Calculated properties

NaHoP2O7 (P2_1/c, no. 14) | r2SCAN (remark: 4f levels left out) | calculated E_gap: 6.20 eV
CdPoI6 (C2/m, no. 12) | r2SCAN+rVV10 | calculated E_gap: 1.80 eV
La9Y2Sc (P4/mmm, no. 123) | r2SCAN | calculated E_gap: 0.00 eV
Y4SnSeS2 (P2/m, no. 10) | HSE06 | calculated E_gap: 0.00 eV
In2GaNpCl6 (R3, no. 146) | HSE06 | calculated E_gap: 3.19 eV
RbGdCuSe3 (Cmcm, no. 63) | HSE06 | calculated E_gap: 0.00 eV
BPSe4 (I-4, no. 82) | HSE06 | calculated E_gap: 2.00 eV
CsNpTe2Cl (P2_1/m, no. 11) | HSE06 | calculated E_gap: 1.40 eV